DFT results

Within HSE06 ΔSCF on r²SCAN geometries, the Si_Ge–B_Ge pair in diamond-cubic germanium (Fd-3m) (at the measured lattice, charge -1, atom: Ge with 1 Si at 2.44 Å and 3 Ge at 2.45 to 2.47 Å, 2.4 Å from the defect) (remark: such values missed their lab check; one k-point can split like atoms by about 0.3 eV) is found to have a Ge 2p binding energy shift with respect to the pristine bulk of -0.24 eV.